Computed values

Crystal  System  Method  Remark  ΔE_seg from a substitutional site in bulk RuAl (negative = attractive) [eV]
Ni occupying an Al site at the coincidence-site-lattice Σ7 (321)[-111] symmetric tilt boundary in CsCl-type RuAl  Al substitutional site, 2.3 Å off the boundary plane, 1 solute/1.00 nm²  r²SCAN  not checked against measurements  -0.14
Si substituting for Ru at the coincidence interface of RuAl(110) with N-terminated TiN(111)  substituting on the most open Ru site, one solute atom per 1.64 nm², matched at 13:21 surface cells, rotated by 11.3°, TiN strained by 1.7% and -1.2%  r²SCAN  not checked against measurements; an idealized interface, with no sites tried inside the TiN  -0.10
P substituting for Ru at the coincidence interface of RuAl(110) with Si-terminated 3C-SiC(111)  substituting on the most open Ru site, one solute atom per 1.64 nm², matched at 13:20 surface cells, rotated by 16.1°, SiC strained by 0.8% and -1.3%  r²SCAN  not checked against measurements; an idealized interface, with no sites tried inside the SiC; the host has moments that may be an artifact; the solute relaxes over 1 Å off that site  -0.18